HSE06+D3 gives HfZr2Pt2Se10 (space group #12) a mixing energy relative to Hf3Pt2Se10 and Zr3Pt2Se10 in the C2/m structure of 0.923 meV per atom.